Computed values

Si(110), with one H on each top Si atom, etch step (*Si)(*SiH)2Si• + COF2(g) → (*Si)(*SiH)2SiF + COF(g) (the dangling bond taking F from COF2), 1.25 nm² cell
functional: rev-vdW-DF2//r2SCAN+rVV10
remark: r2SCAN+rVV10 missed its lab check on barriers; semilocal DFT tends to lower or remove radicals' barriers
activation energy from the adsorbed state: 0.91 eV
ΔE‡ measured from the separated reactants: 0.72 eV
E_a,rev (from adsorbed products): 1.36 eV
overall E_a (max. rise from any state to a later one, incl. desorption): 0.91 eV